DFT results

DFT-r2SCAN predicts that the (100) surface of Sc4GeO8 in C2/m (15.1 Å film) has a calculated band gap of 3.42 eV. r2SCAN+rVV10 gives OsRu2P12 in P1, no. 1 a calculated band gap of 1.37 eV. DFT-PBEsol gives the (0001) facet of Mo3V4 in R-3m, no. 166 (film thickness 18.6 Å) a calculated band gap of 0.00 eV. DFT-HSE06 predicts that the (11-20) facet of Al3CuY2 in P3m1, no. 156 (film thickness 8.9 Å) has a work function of 3.91 eV.